DFT results

r²SCAN gives In2Cu2La in C2/m, #12 a quadrupole coupling size (Cu) of 22.1 MHz, a highest NQR line (Cu) of 11.2 MHz, a field gradient Vzz (In) of -14.6 ×10²¹ V/m², a field gradient's asymmetry (In) of 0.39, a quadrupole coupling size (In) of 273 MHz and a highest NQR line (In) of 45.0 MHz.
r²SCAN+rVV10 gives Cu2Tl2GeTe4 in Fmm2, #42 an electrons per atom (filled shells, Tl 6s) of 1.9, a band centre from the Fermi level (filled shells, Tl 6s) of -5.33 eV, an electrons per atom (filled shells, Tl 6p) of 1.2, an electrons per atom (filled shells, Cu 3d) of 9.8, a band centre from the Fermi level (filled shells, Cu 3d) of -2.46 eV and an electrons per atom (filled shells, Ge 4s) of 1.5.
r²SCAN gives Ga4RhNiY2 in Amm2, #38 a field gradient Vzz (Ni) of 3.09 ×10²¹ V/m², a field gradient's asymmetry (Ni) of 0.59, a quadrupole coupling size (Ni) of 12.1 MHz, a highest NQR line (Ni) of 6.39 MHz, a field gradient Vzz (Rh) of -2.31 ×10²¹ V/m² and a field gradient's asymmetry (Rh) of 0.92.
r²SCAN gives langasite-type strontium tantalum gallium silicate a gap slope with pressure of 42.8 meV/GPa, a calculated gap slope with log volume of -4.48 eV and a hydrostatic bulk modulus of 105 GPa.
r²SCAN gives AlV6Ta in Amm2, #38 a quadrupole coupling size (Al) of 3.39 MHz and a highest NQR line (Al) of 1.01 MHz.
r²SCAN+U gives CaMoB2O6 in C2/c, #15 a mean electron effective mass of 11.00 electron masses.
r²SCAN predicts that Pd2Rh4Zr2B in I4/mmm, #139 has an electrons per atom (filled shells, B 2p) of 2.4 and a band centre from the Fermi level (filled shells, B 2p) of -4.91 eV.
r²SCAN+rVV10 shifted to the HSE06 gap gives WMo2Te4Se2 in P3m1 a calculated onset above band gap of 0.60 eV, an onset of direct absorption at 10 per μm of 1.73 eV, a direct absorption at 589 nm of 30 per μm and an efficiency of an ideal solar cell 0.5 μm thick by direct absorption of 16.2 %.
r²SCAN predicts that Ac2SeF4 in R-3m has an electrons per atom (filled shells, F 2p) of 5.4 and a band centre from the valence band top (filled shells, F 2p) of -4.68 eV.
r²SCAN predicts that Al5LiS8 in F-43m, #216 has a nearest neighbours (Li–S) of 2.30 Å and a nearest neighbours (Al–S) of 2.31 Å.
HSE predicts that TcFeF6 in P-1, #2 has a calculated least direct gap of 3.13 eV.
r²SCAN predicts that zinc monoxide in Pbca, #61 has a mean Bader charge (Zn) of 1.29 e and a mean Bader charge (O) of -1.29 e.
r²SCAN+rVV10 shifted to the HSE06 gap predicts that LaCaRbCl6 in P-31c, #163 has an onset of direct absorption at 1 per μm of 6.82 eV, a calculated onset above band gap of 0.07 eV, an onset of direct absorption at 10 per μm of 6.89 eV, a direct absorption at 589 nm of 0.00 per μm and an efficiency of an ideal solar cell 0.5 μm thick by direct absorption of 0.0 %.
r²SCAN predicts that Rh4YLaGe4 in P4/mmm, #123 has a colour CIELAB (L*) of 74, a colour CIELAB (a*) of 4, a colour CIELAB (b*) of 2 and a colour CIELAB (C*) of 4.
r²SCAN+U predicts that PbCo(SO4)2 in C2/m has a hole mass (along b) of 3.8 m_e and a hole mass (along a) of 4.0 m_e.
r²SCAN+U+rVV10 predicts that CrNa3Rb3Br8 in C2/m, #12 has a mean Bader charge (Rb) of 0.83 e, a mean Bader charge (Na) of 0.88 e, a mean Bader charge (Cr) of 1.29 e and a mean Bader charge (Br) of -0.80 e.